Simulation summary

- orthorhombic RhCu₂Al₄ [Cmmm]: r²SCAN bulk modulus B 142 GPa
- orthorhombic Sc₃Zr₂Cu₃ [Immm]: r²SCAN bulk modulus B 93 GPa
- double perovskite Ca₂MnWO₆: r²SCAN+U bulk modulus B 145 GPa
- monoclinic C₆H₁₃O₃P [P2₁/m]: r²SCAN+rVV10 bulk modulus B 14 GPa
- La5Se4S [I4/mmm]: r²SCAN+rVV10 bulk modulus B 78 GPa
- Pd5Ag2Sb [I4/mmm]: r²SCAN bulk modulus B 149 GPa
- monoclinic NbNi₂Pt₆ [C2/m]: r²SCAN bulk modulus B 244 GPa
- tetragonal La₂Pt₄CuSi₃ [P-4m2]: r²SCAN bulk modulus B 151 GPa